{"compound": "rutile GeO2 (100) surface", "space_group": "P42/mnm", "system": "6.7 Å thick layer", "method": "DFT (LDA)", "ionization potential [eV]": 8.57}
{"compound": "YLaO3", "space_group": "R32", "system": "La_Y^0 center, vs. pure elements, 40 atoms/cell", "method": "DFT-PBEsol", "formation energy [eV]": 0.47}
{"compound": "ordered CuIn0.5Ga0.5O2", "space_group": "P-3m1", "system": "Sn_Ga center, 1/4 substitution", "method": "RPBE", "remark": "doubtful: it includes the strain energy of another functional's geometry", "substitution energy [eV]": 1.21}
{"compound": "Ru2PbSrO6", "space_group": "I-42m", "method": "RPBE", "remark": "doubtful: it includes the strain energy of another functional's geometry", "energy of mixing from SrRuO3 and PbRuO3 in the I4/mcm structure [meV/atom]": -0.151}
{"compound": "FeB (001) surface", "space_group": "Cmcm", "system": "8.9 Å thick layer", "method": "DFT-PBE", "remark": "doubtful: it includes the strain energy of another functional's geometry", "surface energy [J/m²]": 3.01}
{"compound": "AlB2-type HfB2", "space_group": "P6/mmm", "system": "Ga_B center, 1/16 substitution", "method": "DFT-r2SCAN", "lattice constant a [Å]": 3.189, "lattice constant c [Å]": 3.509, "mean distance from the doped site to its 3 nearest neighbours [Å]": 1.987, "change in volume per atom [%]": 4.506}
{"compound": "GaAl5AsP5", "space_group": "Pmm2", "method": "DFT-PBE", "static dielectric constant": 11.0}
{"compound": "WNbTa4CN5", "space_group": "Pm", "method": "DFT-PBE", "density [g/cm³]": 12.98, "mean distance to the nearest neighbour [Å]": 2.078, "lattice constant a [Å]": 5.212, "lattice constant b [Å]": 2.913, "lattice constant c [Å]": 9.123, "β of the conventional cell [°]": 90.01}
{"compound": "FeCoB", "space_group": "Ima2", "system": "(010) surface, 10.1 Å film", "method": "DFT-PBE", "surface energy [J/m²]": 3.11}
{"compound": "ordered Hf0.5Zr0.5SiO4", "space_group": "I-4m2", "system": "Al_Si center (site 2 of 2), 1/6 substitution", "method": "DFT-PBE", "remark": "doubtful: it includes the strain energy of another functional's geometry", "substitution energy [eV]": 2.47}
{"compound": "Al7Cu", "space_group": "P2/m", "system": "Ga_Al center (site 2 of 5), 1/28 substitution", "method": "PBE+D3(BJ)", "density of states within about 0.4 eV of the Fermi level [states/eV per atom]": 0.385}
{"compound": "ordered W0.5Mo0.5O2", "space_group": "Cm", "system": "sheet, 2-layer-thick film", "method": "PBE+D3(BJ)", "calculated band gap [eV]": 0.96}